{"formula": "SiO₂(101) (α-cristobalite, 4.9 single silanols/nm²)", "case": "band of the Si-O stretch of OH bonded to Si (mixed with the motion of the slab's own bonds; 3 modes per cell) at the reacting site after the step Ga-O-H* + HfCl4 → Ga-O-HfCl3* + HCl (earlier: GaMe3 binds at O-H and loses Me as CH4, then H2O replaces the grafted group's Me with OH, releasing CH4 (twice)), simulation cell of 1.6 nm²", "xc": "r2SCAN+rVV10", "remark": "such values missed their lab check in r2SCAN+rVV10; the product may have lower forms", "harmonic wavenumber (intensity-weighted mean) [cm-1]": 961, "harmonic wavenumber with D in place of H [cm-1]": 938}